compound & case & method & remark & result \\
\hline
NH-terminated TiN(111) (1 ML of NH on the sites of the next N layer) & I atom (no bond to the surface; accepting 3 H bonds from N; one of 2 alike) of reacted SiH2I2 (split into SiH2 (on N) and 2 × I (with no bond to the surface)), at a coverage of 1.08/nm² & r2SCAN ΔSCF on r2SCAN+rVV10 geometries & its lab check passed, but had no case like this; an idealized termination; other products may be lower; a charge-transfer final state, so the main line may lie higher & core-level I 3d5/2 binding energy (from the Fermi level, calibrated to one measured line) 617.73 eV \\
bare NiSi(010), in the setting Pnma, whose b is the shortest axis & I atom (bonded to Si of the surface) of reacted HfI4 (split into HfI2 (on Ni and Si), I (on Ni) and I (on Si)), coverage 0.89 per nm² & r2SCAN ΔSCF on r2SCAN+rVV10 geometries & its lab check passed, but had no case like this; the thin slab distorts; the surface is metastable, as it has a lower form; other products may be lower & core-level I 3d5/2 binding energy (from the Fermi level, calibrated to one measured line) 619.22 eV \\
hydroxylated monoclinic HfO2(-111), with 2.3 terminal OH and 2.3 bridging OH per nm² & I atom (bonded to H, and to Hf of the surface) of intact adsorbed HI, coverage 0.76 per nm² & r2SCAN ΔSCF on r2SCAN+rVV10 geometries & its lab check passed, but had no case like this; at best metastable, as a reacted form is lower & core-level I 3d5/2 binding energy (from the vacuum level of the adsorbate-free surface, calibrated to one measured line) 626.34 eV \\
clean Ge(100)-p(2×2) with buckled dimers & I atom (bonded to Hf) of intact adsorbed HfI4, at a coverage of 0.78/nm² & PBEsol ΔSCF on r2SCAN+rVV10 geometries & its lab check passed, but had no case like this; less sure, as electrons probably drifted into a level that the hole pulls down; a charge-transfer final state, so the main line may lie higher & core-level I 3d5/2 binding energy (from the vacuum level of the adsorbate-free surface, calibrated to one measured line) 624.51 eV \\
(111)-oriented CoSi$_2$ with a bare surface ending in the atomic planes Si, Co, Si & I atom (in I3Ti; bonded to Ti, and to Co of the surface) of reacted TiI4 (split into I3Ti (on Co and Si) and I (on Co and Si)), at a coverage of 0.91/nm² & RPBE ΔSCF on r2SCAN+rVV10 geometries & its lab check passed, but had no case like this; other products may be lower & core-level I 3d5/2 binding energy (from the Fermi level, calibrated to one measured line) 619.68 eV \\
clean (101)-oriented anatase-type TiO$_2$ surface & I atom (bonded to Hf) of intact adsorbed HfI4, at a coverage of 0.86/nm² & r2SCAN ΔSCF on r2SCAN+rVV10 geometries & its lab check passed, but had no case like this & core-level I 3d5/2 binding energy (from the vacuum level of the adsorbate-free surface, calibrated to one measured line) 623.68 eV \\